Formula, Symmetry, Case, Theory, Remark, Result, expt.
MoO₄Pt, "Cmmm, no. 65", "v_O× defect (next to 1 Mo and 2 Pt), calculated in a cell of 24 atoms", GGA-PBEsol, -, average DOS within approximately ±0.4 eV of the Fermi level 0.322 states/eV per atom, -
Al₂LiPt, "Fm3̄m, no. 225", "v_Al× defect, supercell size: 32 atoms, reference: pure elements", revTPSS, doubtful: it includes the strain energy of another functional's geometry, ΔE_f 1.92 eV, -
O₃SnZn, "C2/m, no. 12", "(001) face, film thickness 17.6 Å", GGA-PBEsol, -, calculated E_gap 1.36 eV, O3SnZn (phase not stated): band gap 3.5 eV (1e+20 carriers per cm³)
KO3Br, R3m, "(11-20) surface, 9.1 Å film", HSE06@PBE, -, electron affinity χ 1.84 eV, -